Simulation summary

With r²SCAN+rVV10, we obtain for C5H4AgN2O6Re (P21/c) a modulus of rigidity of 5.8 GPa, a modulus of elasticity of 16.0 GPa, a Poisson coefficient of 0.37, a ρ of 3.46 g/cm^3, a bulk modulus of 17.0 GPa and a universal elastic anisotropy index of 7.6. With r²SCAN+U, we obtain for Sr<sub>2</sub>MoO<sub>4</sub> (Immm) a modulus of rigidity of 74.8 GPa, a modulus of elasticity of 191 GPa, a Poisson coefficient of 0.28, a ρ of 5.56 g/cm^3, a bulk modulus of 141 GPa and a universal elastic anisotropy index of 0.42. With DFT-r2SCAN, we obtain for TiW (Pmmn) a modulus of rigidity of 71.4 GPa, a modulus of elasticity of 191 GPa, a Poisson coefficient of 0.34, a ρ of 11.9 g/cm^3, a bulk modulus of 193 GPa and a universal elastic anisotropy index of 0.15. Calculations on MnFePd<sub>6</sub> (P4/mmm) with DFT-r2SCAN yield a modulus of rigidity of 66.6 GPa, a modulus of elasticity of 177 GPa, a Poisson coefficient of 0.33, a ρ of 10.7 g/cm^3, a bulk modulus of 175 GPa and a universal elastic anisotropy index of 0.91.